Computed values

Ti₃Ni₄Al₂(101̄0) (P3̄m1), no spin; r²SCAN; electron work function 4.05 eV
SrPdPb(110) (Pnma); r²SCAN; electron work function 3.23 eV
Y₂BC₂(001) (I4/mmm); r²SCAN; electron work function 3.09 eV
SrZnBi₂(112) (I4/mmm); PBEsol; electron work function 3.53 eV
NbCoSi(210) (Pnma), no spin; r²SCAN; electron work function 4.63 eV
Zr₄N₅(201) (C2/m); r²SCAN; electron work function 3.17 eV
CoGa₄(101̄1) (R3̄m), no spin; r²SCAN; electron work function 4.41 eV
Li₂CoGa₈(001) (P4/mmm), no spin; r²SCAN; electron work function 4.44 eV